Simulation summary

Within r2SCAN+rVV10, Mo3S7 (Cmcm, No. 63) is found to have a ΔH_f of -0.6 eV per atom. Within r2SCAN+rVV10, metacinnabar (HgS) is found to have a ΔH_f of -0.2 eV per atom. Measurements on HgS (F-43m) find a formation enthalpy of -53.6 kJ/mol, or -0.278 eV/atom (metacinnabar, 298.15 K).